First-principles data

Formula  Theory  Remark  Result
Ta₀.₅₁Si₀.₃₄Hf₀.₁₅O₂.₂₅₅ glass  r2SCAN+rVV10  a learned potential made the glass  harmonic vibrational heat capacity per unit mass at 500 K 0.418 J/g·K; harmonic vibrational heat capacity per unit mass at 600 K 0.437 J/g·K
Si₀.₆₂B₀.₃₁Al₀.₀₇OxNy glass (N/(N+O) = 0.62)  r2SCAN+rVV10  a learned potential made the glass  harmonic vibrational heat capacity per unit mass at 100 K 0.204 J/g·K; harmonic vibrational heat capacity per unit mass at 150 K 0.361 J/g·K; harmonic vibrational heat capacity per unit mass at 200 K 0.505 J/g·K; harmonic vibrational heat capacity per unit mass at 250 K 0.632 J/g·K; harmonic vibrational heat capacity per unit mass at 300 K 0.743 J/g·K; harmonic vibrational heat capacity per unit mass at 400 K 0.914 J/g·K